Within r²SCAN molecular dynamics, the recoil ejection of Zn from the surface of fluorinated wurtzite ZnO(0001), with 5.6 bridging F per nm² (Zn pushed directly away from the surface along its normal, 3 Zn-O and 2 Zn-F bonds holding it, 1.10 Å beneath the uppermost atom, 1.08 nm² cell at 0 K) (remark: not checked against measurements) is found to have a kinetic energy left in the outward centre-of-mass motion of ZnF2 once free of the surface, estimated for a recoil of 5.727 eV of 0.05 eV, a kinetic energy left in the outward centre-of-mass motion of ZnF2 once free of the surface, estimated for a recoil of 5.965 eV of 0.31 eV, a kinetic energy left in the outward centre-of-mass motion of ZnF2 once free of the surface, estimated for a recoil of 7.243 eV of 1.46 eV and a kinetic energy left in the outward centre-of-mass motion of ZnF2 once free of the surface, estimated for a recoil of 11.89 eV of 4.83 eV.